Computed values

r²SCAN+SOC run on Lu4SnC2Sb in #187, on the lattice of Sc4SnC2Sb finished: electronic DOS in a window of about ±0.2 eV centered on the Fermi energy = 0.289 states/eV per atom
AM05 run on TaAu6Al in P4/mmm finished: electronic DOS in a window of about ±0.2 eV centered on the Fermi energy = 0.324 states/eV per atom
r2SCAN meta-GGA run on TiNi2Al in #123 finished: electronic DOS in a window of about ±0.2 eV centered on the Fermi energy = 0.772 states/eV per atom, average v_F = 3.550 10⁵ m/s, unscreened plasma energy averaged over polarisation directions = 4.966 eV, in-plane Drude plasma frequency = 4.819 eV, c-axis unscreened plasma energy = 5.247 eV, ρ × λ (directional average) = 8.420 10⁻¹⁶ Ω m²
DFT (PBEsol) run on Nb4Co in I4/m, on the lattice of Nb4Rh finished: electronic DOS in a window of about ±0.2 eV centered on the Fermi energy = 0.964 states/eV per atom
HSE06 hybrid DFT run on TaPd2 in #71, +3.6% biaxial strain in the (001) plane, other dimensions held (remark: doubtful: the average over energy may be far from the value at the Fermi level itself, and can even change the other way) finished: electronic DOS in a window of about ±0.2 eV centered on the Fermi energy = 0.477 states/eV per atom
HISS run on SrRhGa in #129 finished: electronic DOS in a window of about ±0.2 eV centered on the Fermi energy = 0.133 states/eV per atom, modulus of rigidity (Hill average) = 31.28 GPa, VRH-averaged elastic modulus E = 74.06 GPa, second-order elastic constant C11 = 126.8 GPa, second-order elastic constant C12 = 34.85 GPa, second-order elastic constant C13 = 18.49 GPa
SCAN run on delta-tungsten monocarbide, +4.5% shear strain between [0001] and [11-20] finished: electronic DOS in a window of about ±0.2 eV centered on the Fermi energy = 0.141 states/eV per atom, strain energy per atom = 21.61 meV/atom, shear stress = 14.83 GPa
DFT (PBEsol) run on TiMo5Sb2 in #115, on the lattice of TiV5Sb2 finished: electronic DOS in a window of about ±0.2 eV centered on the Fermi energy = 0.493 states/eV per atom
r²SCAN-L run on HfTiSe2Te2 in #10 finished: electronic DOS in a window of about ±0.2 eV centered on the Fermi energy = 0.250 states/eV per atom
DFT-LDA run on Cd3Ag in #65 finished: electronic DOS in a window of about ±0.2 eV centered on the Fermi energy = 0.276 states/eV per atom, average v_F = 11.19 10⁵ m/s
DFT-LDA run on CuGaSn in F-43m finished: electronic DOS in a window of about ±0.2 eV centered on the Fermi energy = 0.345 states/eV per atom, average v_F = 11.54 10⁵ m/s
DFT (PBEsol) run on Sc2CuIn in #123, at 1 GPa finished: electronic DOS in a window of about ±0.2 eV centered on the Fermi energy = 0.842 states/eV per atom, average v_F = 2.940 10⁵ m/s
revTPSS run on ZrWGe2Si2 in #99 finished: electronic DOS in a window of about ±0.2 eV centered on the Fermi energy = 0.292 states/eV per atom
HSE12s run on dhcp palladium, -0.8% uniaxial strain along [11-20] finished: electronic DOS in a window of about ±0.2 eV centered on the Fermi energy = 0.973 states/eV per atom, average v_F = 3.765 10⁵ m/s, strain energy per atom = -17.61 meV/atom, tension-positive uniaxial stress = 5.363 GPa
r2SCAN meta-GGA run on AlZr3 in #194 finished: electronic DOS in a window of about ±0.2 eV centered on the Fermi energy = 0.810 states/eV per atom
TM run on CsCl-type ruthenium monosilicide in #221 finished: electronic DOS in a window of about ±0.2 eV centered on the Fermi energy = 0.114 states/eV per atom
r2SCAN meta-GGA run on CoNi2Ga3 in #123, at 4 GPa finished: electronic DOS in a window of about ±0.2 eV centered on the Fermi energy = 0.469 states/eV per atom
HSE06 hybrid DFT run on TiZn2Ge in #123 finished: electronic DOS in a window of about ±0.2 eV centered on the Fermi energy = 0.231 states/eV per atom, average v_F = 8.005 10⁵ m/s, modulus of rigidity (Hill average) = 68.13 GPa, VRH-averaged elastic modulus E = 170.3 GPa, second-order elastic constant C11 = 216.4 GPa, second-order elastic constant C12 = 75.35 GPa
HSE12+SOC run on LuMo5 in #123, +1% uniaxial strain along [100] finished: electronic DOS in a window of about ±0.2 eV centered on the Fermi energy = 0.573 states/eV per atom, strain energy per atom = 1.614 meV/atom, tension-positive uniaxial stress = 3.100 GPa
HSE06 hybrid DFT run on MgCuPd2 in #123 (remark: doubtful) finished: electronic DOS in a window of about ±0.2 eV centered on the Fermi energy = 0.156 states/eV per atom
HSE06 hybrid DFT run on Ti3Nb2Au in #123 finished: electronic DOS in a window of about ±0.2 eV centered on the Fermi energy = 1.075 states/eV per atom
BLYP run on PdAuNiSn2 in P3m1, +1% biaxial strain in the (10-10) plane finished: electronic DOS in a window of about ±0.2 eV centered on the Fermi energy = 0.397 states/eV per atom
r2SCAN meta-GGA run on BaIn2 in #74 finished: electronic DOS in a window of about ±0.2 eV centered on the Fermi energy = 0.181 states/eV per atom
DFT-LDA run on TaNi6Sn in #123, +1% biaxial strain in the (110) plane finished: electronic DOS in a window of about ±0.2 eV centered on the Fermi energy = 0.586 states/eV per atom
SCAN run on Co2AlGe2 in #164 finished: electronic DOS in a window of about ±0.2 eV centered on the Fermi energy = 0.362 states/eV per atom
v2-sregTM run on Ga3Al2N4P in #160, +1% biaxial strain in the (10-10) plane finished: electronic DOS in a window of about ±0.2 eV centered on the Fermi energy = 0.066 states/eV per atom
r²SCAN+rVV10 run on Zr3CuZn2 in P4/mmm, on the lattice of Ti3CuZn2 finished: electronic DOS in a window of about ±0.2 eV centered on the Fermi energy = 0.711 states/eV per atom
HSE06 hybrid DFT run on ScCo3B2 in #191 finished: electronic DOS in a window of about ±0.2 eV centered on the Fermi energy = 0.307 states/eV per atom
DFT-LDA run on YTi2N3 in I4/mmm, at 1.5 GPa finished: electronic DOS in a window of about ±0.2 eV centered on the Fermi energy = 0.390 states/eV per atom
DFT (PBEsol) run on HfIrRh2 in #123 (remark: doubtful: the average over energy may be far from the value at the Fermi level itself, and can even change the other way) finished: electronic DOS in a window of about ±0.2 eV centered on the Fermi energy = 0.837 states/eV per atom
r2SCAN meta-GGA run on TiNbC in R3m finished: electronic DOS in a window of about ±0.2 eV centered on the Fermi energy = 0.700 states/eV per atom, average v_F = 3.483 10⁵ m/s, unscreened plasma energy averaged over polarisation directions = 4.456 eV, in-plane Drude plasma frequency = 4.229 eV, c-axis unscreened plasma energy = 4.880 eV, ρ × λ (directional average) = 10.28 10⁻¹⁶ Ω m²
DFT (PBEsol) run on elemental ruthenium, +1% uniaxial strain along [1-100] finished: electronic DOS in a window of about ±0.2 eV centered on the Fermi energy = 0.788 states/eV per atom, average v_F = 6.600 10⁵ m/s, strain energy per atom = 2.255 meV/atom, tension-positive uniaxial stress = 5.260 GPa